First-principles data

[r²SCAN] intermetallic Cu₂Ga₂Al (space group No. 164): N(E) within ~0.2 eV of EF = 0.328 states/eV per atom, direction-averaged Drude plasma frequency = 7.280 eV, ab-plane unscreened plasma frequency = 7.074 eV, intraband plasma energy for polarisation parallel to the c axis = 7.675 eV, direction-averaged resistivity scaling figure of merit (ρ0λ) = 9.721 10⁻¹⁶ Ω m², ρλ perpendicular to the c-axis = 10.38 10⁻¹⁶ Ω m²